DFT results

crystal	space group	method	computed band gap [eV]
Tl2AgAuHfTe4	Pccm, #49	DFT (r2SCAN)	0.58